r²SCAN+rVV10 predicts that C₃₀H₂₄N₄O₂ [P1] has a hole effective mass at 8 degrees from the crystallographic a direction of 5.6 m₀ and a hole effective mass at 11° from [011̄] of 45 m₀.